[DFT-PBEsol] RhRuTa2 in #225: formation energy from the elements = -0.24 eV atom⁻¹
[N12] ZnTe in I4/m (remark: doubtful: it includes the strain energy of another functional's geometry): formation energy from the elements = -0.29 eV atom⁻¹ [observed: ZnTe (zincblende (B3), F-43m): formation enthalpy -120 kJ/mol (298 K)]
[optPBE-vdW] La3In2Ga in P-3m1: formation energy from the elements = -0.53 eV atom⁻¹
[TPSS] AuMoZr2 in #123: formation energy from the elements = -0.35 eV atom⁻¹
[DFT-r2SCAN] AlTi2 in #194: formation energy from the elements = -0.35 eV atom⁻¹
[optB88-vdW] Rh2FeSc3 in #123 (remark: doubtful: it includes the strain energy of another functional's geometry): formation energy from the elements = -0.77 eV atom⁻¹
[DFT-r2SCAN] GaSn2CuO4 in #12: formation energy from the elements = -1.35 eV atom⁻¹
[DFT-HSE06] rhombohedral molybdenum disulphide (remark: doubtful: it includes the strain energy of another functional's geometry): formation energy from the elements = -0.93 eV atom⁻¹ [observed: MoS2 (P63/mmc): formation enthalpy -275.4 kJ/mol (298 K)]
[AM05] Zn3CdSi2O8 in #166 (remark: doubtful: it includes the strain energy of another functional's geometry): formation energy from the elements = -1.84 eV atom⁻¹
[r²SCAN+rVV10] InLaO in #129: formation energy from the elements = -2.30 eV atom⁻¹
[mBEEF] ZnIrSr in #187: formation energy from the elements = -0.17 eV atom⁻¹
[OFR2] TiSc4N4 in #87 (remark: doubtful: it includes the strain energy of another functional's geometry): formation energy from the elements = -1.90 eV atom⁻¹
[r²SCAN+D4] AgSiSb in #160: formation energy from the elements = 0.29 eV atom⁻¹
[DFT-r2SCAN] Fe2TaZr in #123: formation energy from the elements = -0.03 eV atom⁻¹
[MACE-MPA-0 (machine-learned potential)] Sc6TeO12 in #148: formation energy from the elements = -3.21 eV atom⁻¹
[optPBE-vdW] AlRu2Sc3 in #123: formation energy from the elements = -0.61 eV atom⁻¹
[DFT (LDA)] AgCu3Br4 in #215: formation energy from the elements = -0.39 eV atom⁻¹
[r²SCAN+D3(BJ)-ATM] PInO3 in Cmc21: formation energy from the elements = -1.96 eV atom⁻¹
[BEEF-vdW] ordered Mg0.2Cd0.8S in #44: formation energy from the elements = -0.86 eV atom⁻¹
[rMS-RPBEl] PtTiZr2Si4 in #6 (remark: doubtful: it includes the strain energy of another functional's geometry): formation energy from the elements = -0.68 eV atom⁻¹
[r²SCAN+SOC] Hf5Zr3S4 in Cm (remark: doubtful: it includes the strain energy of another functional's geometry): formation energy from the elements = -1.19 eV atom⁻¹
[DFT-PBEsol] Ba2HfTiRh2Sb4 in C222: formation energy from the elements = -0.71 eV atom⁻¹
[DFT-PBEsol] MnIrV in #194: formation energy from the elements = -0.28 eV atom⁻¹
[DFT-PBEsol] AuPdAgZr in #47: formation energy from the elements = -0.30 eV atom⁻¹
[DFT-r2SCAN] ordered Hf0.75Zr0.25Se2 in #10: formation energy from the elements = -1.42 eV atom⁻¹
[optB88-vdW] AuB4 in R-3m (remark: doubtful: it includes the strain energy of another functional's geometry): formation energy from the elements = 0.59 eV atom⁻¹
[r²SCAN-L] In4Pt in #221: formation energy from the elements = -0.14 eV atom⁻¹
[vdW-DF-cx] ZrTaC in #157: formation energy from the elements = -0.59 eV atom⁻¹
[optB88-vdW] ordered Cd0.8Hg0.2Se in #160 (remark: doubtful: it includes the strain energy of another functional's geometry): formation energy from the elements = -0.49 eV atom⁻¹
[vdW-DF-C09] LaLu3O6 in R3 (remark: doubtful: it includes the strain energy of another functional's geometry): formation energy from the elements = -3.76 eV atom⁻¹
[DFT-r2SCAN] TiWAlC in P-3m1: formation energy from the elements = -0.45 eV atom⁻¹
[DFT-PBEsol] RuCs2O2Cl4 in #139: formation energy from the elements = -1.33 eV atom⁻¹